According to DFT (r2SCAN), Fr$_{3}$Rb$_{2}$IO$_{6}$ in C2/m has an energy separation between the two highest valence bands of 0.01 eV.
According to r2SCAN+rVV10, Sb4O6I in C2/m has an electron occupation of the 5p subshell per iodine atom of 5.2 and a normalized first moment of the occupied I 5p projected density of states about E$_{F}$ of -1.80 eV.
At the r2SCAN+rVV10 level, Tl$_{3}$SmHo$_{2}$S$_{6}$ in C2/m (remark: 4f levels left out) shows a ΔE$_{hull}$ of 2 meV per atom, a crystallographic density D$_{x}$ of 6.88 g cm⁻³ and a SOC-corrected formation energy of -1.692 eV per atom.
At the DFT (r2SCAN) level, Mg$_{2}$HfRh$_{4}$Sn in P4/mmm shows a V$_{zz}$(Hf) of 2.54 ×10²¹ V/m², an EFG asymmetry parameter η at the Hf site of 0.00, a Hf quadrupolar coupling constant C$_{Q}$ (absolute value) of 207 MHz, a position of the highest-frequency peak in the hafnium NQR spectrum of 44.3 MHz, a V$_{zz}$(Rh) of -3.36 ×10²¹ V/m² and an EFG asymmetry parameter η at the Rh site of 0.91.
At the DFT (r2SCAN) level, Y$_{2}$Rh$_{5}$Zn$_{2}$Sb in P4/mbm shows a formation energy from the elements of -0.72 eV per atom.
At the DFT (r2SCAN) level, CsRb$_{14}$Tl$_{27}$ in P$\bar{6}$2m shows a Tl 6s PDOS at E$_{F}$ (states/eV/Tl atom) of 0.062 and a Tl 6p PDOS at E$_{F}$ (states/eV/Tl atom) of 0.48.
At the r2SCAN+U+rVV10 level, MnPaBr6 in R-3 shows a calculated direct band gap of 1.10 eV and a calculated band gap in the presence of spin-orbit coupling of 0.95 eV.
According to r2SCAN+rVV10, plutonium trichloride in R$\bar{3}$ has a ΔE$_{hull}$ of 104 meV per atom, a cohesive energy per atom of 4.32 eV per atom, a crystallographic density D$_{x}$ of 4.54 g cm⁻³ and a SOC-corrected formation energy of -2.385 eV per atom. As measured, PuCl3 (P63/m) has a density of 5.7 g/cm³ (298 K, X-ray) and a formation enthalpy of -949.4 kJ/mol (298 K).
At the DFT (r2SCAN) level, SrNi$_{2}$In in R$\bar{3}$m shows an optical dielectric constant (real part, 633 nm) of -1.7 and an imaginary relative permittivity (2nk) at 633 nm of 12.
At the DFT (r2SCAN) level, MgGaAlO$_{4}$ in Imma shows a ⟨V$_{Bader}$⟩(Mg) of 4.2 Å^3, a ⟨V$_{Bader}$⟩(Ga) of 8.7 Å^3, a ⟨V$_{Bader}$⟩(Al) of 3.2 Å^3 and a ⟨V$_{Bader}$⟩(O) of 12.9 Å^3.
According to DFT (r2SCAN), NbVFe$_{4}$ in F$\bar{4}$3m has a shear modulus G of 82.1 GPa, a Young's modulus E of 206 GPa, a lateral contraction ratio ν of 0.26, a crystallographic density D$_{x}$ of 7.81 g cm⁻³, a bulk modulus −V(∂P/∂V) of 142 GPa and a universal anisotropy factor A$_{U}$ of 1.6.
According to DFT (r2SCAN), Sc$_{2}$Sb in I4/mmm has a Sc 3d PDOS at E$_{F}$ (states/eV/Sc atom) of 1.17, a Sb 5s PDOS at E$_{F}$ (states/eV/Sb atom) of 0.005 and a Sb 5p PDOS at E$_{F}$ (states/eV/Sb atom) of 0.057.
At the r2SCAN+rVV10 shifted to the HSE06 gap level, C$_{10}$H$_{14}$Cd$_{2}$Cl$_{4}$CuN$_{4}$O$_{8}$ in P$\bar{1}$ shows a static refractive index n(0) of 1.67, an electronic dielectric constant of 2.79, a RI at 589 nm of 1.69, a Δn (long-wavelength limit) of 0.253, a refractive-index anisotropy at 589 nm of 0.271 and an Abbe number (ν$_{d}$) of 39.
According to DFT (r2SCAN), Rh$_{3}$PdB$_{2}$ in C2/m has a width of the hyperbolic frequency range of 0.00 eV and a mean imaginary part of the interband dielectric function from 800 to 2500 nm of 47.
According to r2SCAN+rVV10, Ba4PdTeI2 in P2/m has a ⟨V$_{Bader}$⟩(Ba) of 31.2 Å^3, a ⟨V$_{Bader}$⟩(Pd) of 46.4 Å^3, a ⟨V$_{Bader}$⟩(Te) of 53.8 Å^3 and a ⟨V$_{Bader}$⟩(I) of 54.7 Å^3.
According to DFT (r2SCAN), Ti$_{3}$Ni$_{4}$As$_{4}$ in I$\bar{4}$2m has a formation energy from the elements of -0.77 eV per atom.